Calculated properties

ordered Hf0.5Zr0.5O2 (Pc, monoclinic), N replacing O complexed with N replacing O, polar orthorhombic phase, Hf and Zr in alternate (001) planes, charge +3, spin 1/2, on the O site with 2 Hf and 1 Zr at a mean 2.11 Å and the O site with 2 Hf and 2 Zr at a mean 2.19 Å, about C1 symmetry, nucleus: Zr with 5 O at 1.97 to 2.20 Å and 2 N at 2.26 to 2.42 Å, 2.42 Å from the atom with the most spin; HSE06 hybrid DFT (remark: the isotropic part is numerically unsure by about 3 MHz; the isotropic part lacks core polarization); isotropic ⁹¹Zr hyperfine coupling a 18.7 MHz